Calculated properties

Zr₂LaKO₆ (space group I4̄2m, no. 121) by r²SCAN+rVV10 → hole mass (harmonic mean over directions) 1.343 m_e
Li₅PS₄Cl₂ (space group Amm2, no. 38), uniaxial [010] strain of -0.75% by r2SCAN → hole mass (harmonic mean over directions) 1.401 m_e